r2SCAN+rVV10 run on rhombohedral ordered MgTe0.5Se0.5 (#160), temperature: 500 finished: lattice thermal conductivity in its best direction at 500 K by the Boltzmann equation in r2SCAN = 7.02 W/(m K), mean lattice thermal conductivity with one isotope of each element at 500 K by the Boltzmann equation in r2SCAN = 6.72 W/(m K), share of the heat-carrying phonons' scattering that is by four-phonon collisions at 500 K by the Boltzmann equation in r2SCAN = 24.3 %, free path beyond which half of the heat is carried at 500 K by the Boltzmann equation in r2SCAN = 44.1 nm, lattice thermal conductivity along a at 500 K by the Boltzmann equation in r2SCAN = 7.02 W/(m K), lattice thermal conductivity along b at 500 K by the Boltzmann equation in r2SCAN = 7.02 W/(m K)
r2SCAN run on orthorhombic BeSiN2, temperature: 500 finished: lattice thermal conductivity in its best direction at 500 K by the Boltzmann equation in r2SCAN = 68.98 W/(m K), mean lattice thermal conductivity with one isotope of each element at 500 K by the Boltzmann equation in r2SCAN = 67.65 W/(m K), share of the heat-carrying phonons' scattering that is by four-phonon collisions at 500 K by the Boltzmann equation in r2SCAN = 4.6 %, free path beyond which half of the heat is carried at 500 K by the Boltzmann equation in r2SCAN = 66.7 nm, lattice thermal conductivity along a at 500 K by the Boltzmann equation in r2SCAN = 66.63 W/(m K), lattice thermal conductivity along b at 500 K by the Boltzmann equation in r2SCAN = 63.83 W/(m K)
r2SCAN+rVV10 run on monoclinic Cu2HgSiTe2Se2 (#5), temperature: 500 finished: lattice thermal conductivity in its best direction at 500 K by the Boltzmann equation in r2SCAN = 0.97 W/(m K), mean lattice thermal conductivity with one isotope of each element at 500 K by the Boltzmann equation in r2SCAN = 0.88 W/(m K), share of the heat-carrying phonons' scattering that is by four-phonon collisions at 500 K by the Boltzmann equation in r2SCAN = 31.6 %, free path beyond which half of the heat is carried at 500 K by the Boltzmann equation in r2SCAN = 28.1 nm, lattice thermal conductivity along a at 500 K by the Boltzmann equation in r2SCAN = 0.80 W/(m K), lattice thermal conductivity along b at 500 K by the Boltzmann equation in r2SCAN = 0.97 W/(m K)